HSE06 hybrid DFT gives the (10-10) surface of Y3Rh2Au3 (space group P-62m) (18.5 Å film) an electronic DOS in a window of about ±0.2 eV centered on the Fermi energy of 0.375 states/eV per atom. r2SCAN meta-GGA predicts that Sb substituting for Si in monoclinic Cu2SiS3 (space group Cc) (1 in 6) has a substitution energy E_sub of 2.12 eV.